| crystal | space group | method | direction-averaged hole mass mh (harmonic mean) [m₀] |
|---|---|---|---|
| trigonal ordered GaSe0.75S0.25 | P3m1 | r2SCAN+D3(BJ) | 0.357 |
| rhombohedral ordered Sc0.5In0.5N | R-3m | RPBE | 0.427 |